| compound | symmetry | system | functional | remark | result |
|---|---|---|---|---|---|
| gaseous Ru(dmae)⁺ | - | triplet, cation of: (2-dimethylaminoethoxo)ruthenium | ωB97X-D3(BJ) | - | Hirshfeld charge q(Ru) 0.66 e; Hirshfeld charge on the 2-dimethylaminoethoxo ligand 0.34 e; unpaired spin population on ruthenium from Hirshfeld analysis 1.75; Hirshfeld spin population on the 2-dimethylaminoethoxo ligand 0.25 |
| methylated amorphous SiO2 with 2.8 Si-CH3/nm² and 1.4 OH/nm² (model of SiOCH) | - | reaction O-H* + Ru(EtCp)2 → O-Ru(EtCp)* + EtCpH (Ru(EtCp)2 = bis(ethylcyclopentadienyl)ruthenium) at a full inhibitor layer of hexamethyldisilazane (bound by SiMe3(NHSiMe3) + H* → SiC3H9* + SiC3H11N; 0.7 per nm²), lateral cell area: 1.45 nm² | rev-vdW-DF2//r2SCAN+rVV10 | not checked against measurements; one patch of a glass that a learned potential made; the slab may have a lower form | energy of the transition state with respect to the separated reactants 1.81 eV; activation energy from the adsorbed state 2.46 eV; shift of the transition-state energy by the inhibitor, inhibited less uninhibited surface, each at its best site 0.61 eV; reaction energy with the products still adsorbed, referenced to the separated reactants 0.98 eV; overall energy change of reaction from isolated reactants to isolated products 2.55 eV |
| amorphous oxide with a metal composition of In:Ga:Zn = 4:1:1 | - | O atom (bonded to 4 In; 3.46 Å from the defect) at interstitial H (charge -1; as a hydroxyl; nearest metals Ga at 2.4 Å, In at 2.6 Å, In at 2.7 Å, In at 2.8 Å and In at 3.2 Å) | r2SCAN | such values missed their lab check; a learned potential made the glass; metals trap two of the electrons, and in HSE06 such forms are almost never as stable as charge +1; includes a lasting rearrangement of the glass | ¹⁷O quadrupole coupling C_Q (eQV_zz/h) -1.21 MHz; η_Q 0.19 |
| amorphous InGaZnO4 (cooled at 270 K/ps) | - | O atom (bonded to 1 In, 1 Ga and 1 Zn at 1.92 to 2.08 Å), defect-free, quenched sample 2 | r2SCAN | such values missed their lab check; a learned potential made the glass | ¹⁷O quadrupole coupling C_Q (eQV_zz/h) -4.42 MHz; η_Q 0.66 |
| gas-phase protolysis Pt(MeCp)(CH3)3 + H2O2 → Pt(MeCp)(CH3)2(OOH) + CH4 | - | - | ωB97M-V//ωB97X-D3(BJ) | this method missed its lab check on activation energies | 298 K activation enthalpy for the singlet channel measured from the separated-reactant asymptote 163.6 kJ mol⁻¹ |
| reaction TaCp(CO)4* → Ta(CO)4* + (Cp)* on Si-terminated TaSi2(10-12) | - | - | r2SCAN+rVV10//rev-vdW-DF2 | this method puts whole depositions too far uphill; the surface itself rearranges | reaction energy with each species adsorbed separately -0.62 eV |
| SiCl3CH2CHCH2 adsorbed on Si-terminated PtSi(011) (axes b < a < c) | - | - | detailed balance with unit sticking on rev-vdW-DF2 | this method missed its lab check on binding energies | lg(k_des/s⁻¹) at T = 200 °C 1.0; lg(k_des/s⁻¹) at T = 300 °C 4.2; lg(k_des/s⁻¹) at T = 400 °C 6.4 |
| gas-phase dissociative electron attachment e⁻ + Et2S2 → CH3CHSSCH2CH3 + H⁻ | - | parent molecule: diethyl disulfide | PBE0-D3(BJ)//ωB97X-D3(BJ) | not checked against measurements | E_th (thermochemical, 0 K) 3.22 eV |
| intermediate in the aqueous cleavage of the Si-O bond of Si(OSiH3)3-OH (a cluster model of SiO2) by acid hydrolysis with H3O⁺ | - | 3 further explicit waters, etchant at 1 mol/L, associative path; at this point: adduct | B3LYP-D4/C-PCM | - | distance between the central Si and the leaving O 1.821 Å |
| reaction H2* + I* → HI* + H* on Si-terminated hexagonal MoSi2(10-11) | - | - | rev-vdW-DF2 | this method missed its lab check; the surface itself rearranges; DFT didn't follow the whole path | E_TS − E_IS, with the reactants adsorbed separately as the initial state 1.23 eV |
| phi-In2Ag | - | - | RPBE | not checked against measurements | squared Drude plasma frequency (ħω_p)² along a 57.4 eV²; ħ²ω_p² (Drude, E ∥ c) 48.8 eV² |
| amorphous HfO2 with 6.7 OH/nm² | - | reaction O-H* + Hf(NMe2)4 → O-Hf(NMe2)3* + HNMe2 (Hf(NMe2)4 = tetrakis(dimethylamido)hafnium) at a full inhibitor layer of (diethylamino)trimethylsilane (bound by SiMe3(NEt2) + H* → SiC3H9* + C4H11N; 2.5 per nm²), 1.19 nm² surface unit cell, gas-phase pressure of 10 Pa | transition-state theory on rev-vdW-DF2//r2SCAN+rVV10 | not checked against measurements; a surface atom is drawn up, over an unknown barrier; one patch of a glass that a learned potential made; the top may be a constrained point on the way into the layer; with estimated vibrations | log10 of the rate constant of the reverse reaction in s⁻¹ at 250 °C 5.4 |
| overall reaction Ru(CH2CHCHCH2)(CO)3(g) + (3/4) CH3CH2OH(g) → Ru(s) + (1/4) CH2CHCHCH2(g) + (3/4) CH3CHO(g) + 3 CH2CO(g) | - | - | r2SCAN+rVV10//rev-vdW-DF2 | this method missed its lab check, putting depositions too far uphill | ΔE_rxn (electronic) 3.45 eV; Gibbs free energy of reaction at 200 °C and 1 bar partial pressure of each gas 1.39 eV; Gibbs free energy of reaction at 300 °C and 1 bar partial pressure of each gas 1.01 eV; Gibbs free energy of reaction at 400 °C and 1 bar partial pressure of each gas 0.65 eV |
| chromium–manganese neutral-atom pair in isolation | - | lowest-lying state found, rV(r)/(Z_1Z_2) in atomic units | scalar-relativistic r2SCAN | not checked against measurements | screening function at r = 1.8 Å 0.000102; screening function at r = 2 Å -4.13e-05; screening function at r = 2.2 Å -0.000144 |
| alpha-Al2O3 | R-3c | Ge substituting for Al (GeAl), defects of charge +1 at 1×10²⁰ cm⁻³, no scattering by free electrons or holes, mean over crystal directions | HSE06 (partly with r2SCAN force constants) + T-matrix and Boltzmann transport | the same calculation in r2SCAN missed its lab check on dopants that give free carriers | κ_L (300 K, defect mass perturbation only) 32.4 W/m-K |
| acetylacetone (enol) adsorbed on bare cubic TaN(100), distorted | - | coverage 0.65 per nm², reacted: split into C5H7O (on Ta) and OH (on Ta), 1 C-O bond opened | r2SCAN+rVV10 | this method missed its lab check; the thin slab distorts; the surface is metastable, as it has a lower form; other products may be lower | adsorption energy of the reacted state relative to the gas-phase molecule (negative if exothermic) -4.14 eV |
| 6-atom nickel cluster supported on bare β-Mo2N(001) | - | most stable isomer not lying flat on the surface | PBEsol | - | minimum intra-cluster Ni-Ni bond length 2.21 Å; minimum distance to surface N atoms 1.84 Å; net atomic charge summed over the cluster, Bader method -0.60 e; μ_spin(cluster), Hirshfeld 0.9 μB; metal–support adhesion energy of the whole cluster, with the free cluster held in its adsorbed shape (positive if bound) 13.44 eV |
| the gas-phase dissociation Ge(OH)(Me-amd)⁺ → Ge(Me-amd)⁺ + OH | - | Me-amd: N,N'-dimethylacetamidinato | ωB97M-V//ωB97X-D3(BJ) | not checked against measurements | energy change on dissociation at 0 K 2.22 eV |
| the gas-phase reaction [InHMe2]2 → 2 InHMe2 | - | - | CCSD(T)//PBE0-D3(BJ) | not checked against measurements | ΔH_298K of dissociation 99.3 kJ mol⁻¹ |
| the aqueous cleavage of the Si-O bond of Si(OSiH3)(OH)2-OSiH3 (a cluster model of SiO2) by HCl | - | 3 further explicit waters, etchant at 1 mol/L, its parts already together, associative path | PBE0-D3(BJ)/SMD//B3LYP-D4 | this method missed its lab check | ΔG‡ at 25 °C (maximum rise in G from the reactants or any prior minimum) 93.3 kJ mol⁻¹; per-bond log10 TST rate (rate in s⁻¹) for 1 M preassociated etchant at T = 25 °C -3.6 |
| a free-standing (011) film of 4 cation layers cut from polar orthorhombic (Pca21) ZrO2 | - | polar axis c, with 1 × (OH⁻ added on the positive face and H⁺ added on the negative face) per 38 Å² cell | r2SCAN+rVV10 | not checked against measurements; sensitive to the arrangement of H; the k-mesh can miss a band edge | χ (bulk CBM, P⁺ surface) 2.77 eV; EA (bulk band edge, negative polar face) 1.73 eV |
| Rh2Si | Pnma | - | r2SCAN + SOC + Boltzmann transport | the same calculation in r2SCAN missed its lab check; the mean free path is too short for Boltzmann transport to be reliable | phonon-limited electrical resistivity along a at 373 K 83.3 μΩ-cm; electrical resistivity due to phonon scattering at 373 K, current along b 89.3 μΩ-cm; c-axis phonon-limited resistivity at 373 K 63.4 μΩ-cm; phonon-limited electrical resistivity at 373 K, averaged over directions 77.0 μΩ-cm |
| encounter complex for gas-phase formation of Mo(N(CH3)2)F5 and SiH3F from MoF6 and SiH3N(CH3)2 by ligand exchange | - | multiplicity: singlet | ωB97X-D3(BJ) | - | molybdenum–fluorine distance for the bond that the reaction cleaves 1.88 Å; MBO(Mo–F) for the bond broken during the reaction 0.84; silicon–nitrogen distance for the bond that the reaction cleaves 1.81 Å; MBO(Si–N) for the bond broken during the reaction 0.83; Mo-N bond distance (bond that forms during the reaction) 2.36 Å; Mo-N Mayer bond order (bond formed by the reaction) 0.54 |
| Si0.5Ge0.5(100)(2×1) with two H per dimer (one on each atom) | - | etch step (*GeH)(*Si)2SiH + HF(g) → (*Si)2SiHF + *GeH2 (HF breaking the Si-Ge dimer bond), reacting Si initially bonded to H (1.49 Å), Si (2.35 Å), Si (2.36 Å) and Ge (2.46 Å), breaking the 2.46 Å bond, cell area 1.22 nm² | r2SCAN+rVV10 | not checked against measurements; one random arrangement of the alloy | adsorption energy of the pre-reaction complex (negative if exothermic) -0.20 eV; energy of the product state with respect to the non-interacting reactants -1.17 eV |
| GaEt3 adsorbed on TiN(111), with a full layer of NH in the places of the next N | - | undissociated, 1.08 molecules/nm² | r2SCAN+rVV10 | not checked against measurements; an idealized termination | ΔE_ads (negative means binding) -0.85 eV |
| amorphous oxide with a metal composition of In:Ga:Zn = 3:1:1 | - | O atom (bonded to 3 In and 1 Zn; 2.82 Å from the defect) at an O vacancy holding two H (charge 0; as two H on metals; the missing O was bonded to 3 In; nearest metals In at 2.0 Å, In at 2.2 Å, In at 2.5 Å, Zn at 2.6 Å and In at 3.6 Å) | HSE06 on r2SCAN geometries | such values missed their lab check; a learned potential made the glass | ¹⁷O quadrupole coupling C_Q (eQV_zz/h) 2.55 MHz |
| Se substitutional at the Te site of freestanding single-layer 2H-MoTe2 | - | - | dielectric-dependent range-separated hybrid r2SCAN | - | thermodynamically stable charge state with the Fermi level at mid-gap 0.00 e; one and only stable charge state 0.00 e |
| dissociation step *Mo(CH2CHCHCH2)(CH2CHCCH2) → *Mo(CH2CHCHCH2) + *CH2CHCCH2 on the (110) facet of Mo | - | - | RPBE//rev-vdW-DF2 | the barrier may be far too high, as the path may not begin at the reactant's lowest pose | activation barrier relative to the adsorbed reactant 0.70 eV |
| O_i in a-In-Ga-Zn-O (In:Ga:Zn = 3:2:1) | - | mean value over the sites | HSE06 (relaxed in HSE06) | a learned potential made the glass; not checked against measurements, and a related check on crystals missed | effective Hubbard correlation energy U of the defect -0.79 eV |
| amorphous oxide with a metal composition of In:Ga:Zn = 1:2:1 | - | H atom (neighbours In at 1.86 Å (which has 4 O), Zn at 1.87 Å (3 O), Ga at 2.19 Å (3 O); nearest O at 2.68 and 2.73 Å) at an O vacancy holding one H (charge 0; as H on metal; the missing O was bonded to 2 In and 1 Ga; nearest metals Zn at 1.7 Å, Ga at 1.9 Å, In at 2.4 Å, In at 2.5 Å and In at 3.8 Å) | r2SCAN | a learned potential made the glass; it may ionize in a larger cell; this form is never the stable one in HSE06 | site-projected s spin magnetisation (PAW sphere) 0.013 electrons |
| atomic silicon adsorbed on rhodium (111) with SiCl preadsorbed at 7.0 per nm² | - | simulation cell of 1.01 nm² in the surface plane | rev-vdW-DF2 | - | net atoms-in-molecules (AIM) charge of the adsorbate 0.74 e; ΔΦ_ads -0.11 eV; highest unscaled harmonic adsorbate frequency ω_max 337 cm-1 |
| gas-phase dissociative electron attachment e⁻ + SbH2(NHMe) → SbH(NHMe) + H⁻ | - | - | B2GP-PLYP-D3(BJ)//ωB97X-D3(BJ) | not checked against measurements | E_th (thermochemical, 0 K) 2.10 eV |